Computed values

Calculations on the (11-20) surface of YbHgSn (P6_3mc, hexagonal) (4.8 Å film) with DFT-PBEsol (remark: doubtful: the cells may differ in a second way, such as a distortion that only some of them made, so their differences needn't come from the stated change) yield a work function of 4.09 eV.